Simulation summary

1. HfPdGeSi (Pmn21, no. 31), in the TiPdGeSi lattice: DFT-r2SCAN softest optical mode frequency at q = 0 (negative if unstable) 88.23 cm-1